Formula, Space group, System, Functional, Remark, Fermi-contact hyperfine coupling a for silicon-29 [MHz], Anisotropic HF interaction constant b for ²⁹Si (defined by A∥ = a + 2b) [MHz]
Si, -, "aluminum–carbon complex (Al_Si–C_i), charge 0, spin 1/2, about C2v symmetry, nucleus: Si with 4 Si at 2.34 to 2.36 Å, 5.26 Å from the atom with the most spin, mean of 4 alike", DD-PBE0 on HSE06 geometries, the isotropic part lacks core polarization, -12.2, -1.46
β-Si3N4, -, "carbon-on-silicon substitution, charge +1, spin 1/2, about Cs symmetry, nucleus: Si with 4 N at 1.73 to 1.75 Å, 3.34 Å from the atom with the most spin, mean of 2 alike", PBEsol on HSE06 geometries, the isotropic part lacks core polarization, 3.26, -0.47
4H-SiC, -, "aluminum-on-silicon substitution, 4H polytype, charge 0, spin 1/2, on the hexagonal site of Si, about C1 symmetry, nucleus: Si with 4 C at 1.85 to 1.90 Å, 1.85 Å from the atom with the most spin, mean of 2 alike", PBEsol on HSE06 geometries, the cell is far too small for this state; sensitive to the k-mesh; the isotropic part lacks core polarization, 5.23, -0.30
quartz (SiO2), P3_221, "fluorine–hydrogen complex (F_i–H_i), charge -1, spin 1/2, about C1 symmetry, nucleus: Si with 4 O at 1.66 to 1.72 Å and 1 F at 1.70 Å, 2.18 Å from the atom with the most spin", r2SCAN on HSE06 geometries, this charge is never the stable one; the isotropic part lacks core polarization, 17.5, -0.70
zinc-blende SiGe, F-43m, "B on Si's site next to a vacancy of Si, an ordered alloy, charge 0, spin 1/2, about Cs symmetry, nucleus: Si with 4 Ge at 2.40 to 2.41 Å, 6.11 Å from the atom with the most spin, mean of 2 alike", DD-PBE0 on HSE06 geometries, the isotropic part lacks core polarization, -11.2, -2.38